| crystal | symmetry | functional | remark | formation enthalpy [eV atom⁻¹] |
|---|---|---|---|---|
| cubic MgPdAgIn | F-43m, #216 | HSE06 | - | -0.5 |
| Y2RuNi | P4/mmm | MS-B86bl | - | -0.3 |
| SnPbSi2CGe3 | Cm | LDA | doubtful: it includes the strain energy of another functional's geometry | 0.4 |
| PbSbO2I | P21/m | SevenNet-0+D3(BJ) (machine-learned potential) | doubtful: it relaxed to a cell whose proportions differ from the given one's by over 8% | -1.3 |
| orthorhombic BaGa2Se4 | Cccm, #66 | HSE06 | - | -1.3 |
| Sn7Ge3Pb2 | P3m1 | LAK | doubtful: it includes the strain energy of another functional's geometry | 0.1 |
| orthorhombic Ba2PbF6 | Immm, #71 | PBEsol | - | -3.4 |
| orthorhombic CaZnGa2 | Cmcm, #63 | SevenNet-0 (machine-learned potential) | - | -0.4 |